Simulation summary

- near-interface H_i at the GaAs(110)/HfO2 interface, 5.4 Å into the amorphous HfO2 from interface 1, the upper (110) face of GaAs against HfO2, bonded to 1 O at charge +1, bonded to 2 Hf at charge -1: HISS (remark: one site in one model; the same calculation in HSE06 missed its lab check) (+1/-1) charge transition level above the VBM of GaAs 0.26 eV
- amorphous In-Ga-Zn-O (In:Ga:Zn = 10:1:1), In atom (bonded to 6 O; 2.69 Å from the defect) at interstitial H (charge +1; as a hydroxyl; nearest metals Zn at 2.5 Å, In at 2.7 Å, In at 2.8 Å, In at 2.8 Å and In at 3.4 Å): r²SCAN (remark: not checked against measurements; a learned potential made the glass; without the cell's charged background, about 0.2 eV higher per unit of positive charge; with the core hole its sign may differ) In 1s binding energy shift in the initial-state approximation, relative to the In mean in the pristine film -0.10 eV, defect-induced initial-state shift in the In 1s binding energy of the same atom 0.15 eV
- Cl-precovered (4.8 atoms/nm²) Si termination of tetragonal WSi2(112) with one C adatom added, cell cross-section 1.24 nm^2: rev-vdW-DF2 Bader net charge Q_ads -1.91 e, adsorption-induced work function change 0.00 eV, largest harmonic frequency of the adsorbed species 800 1/cm
- hexagonal lanthanum oxide, Ni_La defect, charge 0, spin 3/2, about C3v symmetry, nucleus: La with 7 O at 2.34 to 2.74 Å, 3.34 Å from the atom with the most spin, mean of 3 alike: HSE spin density integrated over the atom's Voronoi cell -0.002 electrons, atomic d spin population ρd (PAW sphere) -0.002 electrons
- monoclinic HfO2 (space group P21/c), N on O's site next to Y on Hf's site, charge +3, spin 1/2, on the O site with 3 Hf at a mean 2.08 Å, about C1 symmetry, nucleus: Hf with 7 O at 2.02 to 2.26 Å and 1 N at 2.58 Å, 2.58 Å from the atom with the most spin: HSE (remark: the isotropic part lacks core polarization) ¹⁷⁷Hf HFC principal value Aii (lowest in magnitude) 14.3 MHz, ¹⁷⁷Hf principal hyperfine coupling constant (middle by magnitude) 15.3 MHz, ¹⁷⁷Hf principal hyperfine coupling constant (largest in magnitude) 18.1 MHz
- α-cristobalite SiO2 (101) with silanol number αOH = 4.9 nm⁻² (single silanols), C atom (bonded to 2 H and 2 C; one of 3 alike) of intact adsorbed Y(EtCp)3, 0.61 nm⁻² coverage: r²SCAN+rVV10 smallest bonded C–H distance 1.09 Å, longest C–H bond length 1.10 Å, shortest C–C bond length 1.50 Å, d_max(C–C) 1.53 Å, height relative to the topmost heavy atom of the surface before adsorption 5.9 Å
- cubic indium phosphide (space group #216), Ga_P defect, charge 0, spin 1, about C3v symmetry, nucleus: P with 4 In at 2.56 to 2.57 Å, 4.18 Å from the atom with the most spin, mean of 6 alike: PBEsol on HSE06 geometries (remark: the ground state is unsure) spin density integrated over the atom's Voronoi cell 0.073 electrons
- clean (001)-oriented C54 TiSi2 surface, surface Ti atom (bonded to 7 Si, and to 5 C of the adsorbate; 0.5 Å above the adsorbate-free surface's top heavy atom) beside reacted HfCp(NMe2)3 (split into C6H18HfN3 (on Si and Ti) and C5H5 (on Ti)), 0.64 nm⁻² coverage: r²SCAN+rVV10 (remark: the thin slab distorts; the surface is metastable, as it has a lower form; other products may be lower) smallest bonded Ti–Si distance 2.58 Å, longest Ti–Si bond length 3.09 Å, smallest r(Ti–C) to the adsorbed species 2.36 Å, distance from Ti to its farthest bonded C neighbour in the adsorbate 2.46 Å
- rearranged form of fluorinated β-Ga2O3(010), with terminal F and bridging F, recoil ejection of O from the surface, recoil of an O lying 1.75 Å below the topmost atom (3 O-Ga bonds to the surface) at 25° to the outward normal, random open azimuth, 1.37 nm² supercell at 0 K: r²SCAN+rVV10 on r²SCAN geometries (remark: not checked against measurements) unrelaxed removal energy of neutral O (all atoms fixed) 8.09 eV
- Fe on Ga's site with added H near the interface of amorphous HfO2 on amorphous InGaZnO4, 2.9 Å into the amorphous InGaZnO4 from interface 1: r²SCAN (remark: one site in one model; not checked against measurements) H binding energy relative to interstitial H 5.8 Å into a-InGaZnO4, positive if bound, EF at the VBM of a-InGaZnO4 -0.66 eV, Eb(H) referenced to H interstitial 5.8 Å inside a-InGaZnO4, bound > 0, EF = midgap of a-InGaZnO4 -0.45 eV, hydrogen binding energy with respect to interstitial H 5.8 Å into amorphous InGaZnO4 (positive = bound), Fermi level at the conduction-band minimum of amorphous InGaZnO4 -0.17 eV
- cubic Y2O3 (space group Ia-3), Al on Y's site next to Ge on Y's site, charge -1, C1 symmetry, local vibrational mode: the 2nd highest of 3 found about its light atoms, mainly a stretch of O-Al: RPBE at r²SCAN's lattice (remark: its lab check passed, but had no case like this) wave number within the harmonic approximation 638 1/cm
- Ru replacing Si at the Σ5 (310) symmetric tilt boundary about [001] in fluorite-structured NiSi2, area per solute atom of 0.92 nm²: r²SCAN (remark: not checked against measurements; may depend strongly on the coverage; the fracture surfaces are metastable; the cut leaves faces that lie above the crystal's plain ones) change in ideal work of separation per segregant atom, Rice-Wang thermodynamic model, segregant remaining at its as-fractured site (negative if embrittling) 1.36 eV, change in work of separation per unit area (solute left in its as-cleaved position) 0.24 J/m^2, E_seg^FS (substitutional in bulk NiSi2 → as-cleaved surface site, negative = bound) 0.91 eV